Calculated properties

With hybrid DFT (HSE06), we obtain for YSc2InN4 (space group P-42m) (remark: doubtful: it includes the strain energy of another functional's geometry) an energy of mixing from YSc3N4 and YIn3N4 in the P-43m structure of -4.078 meV/atom.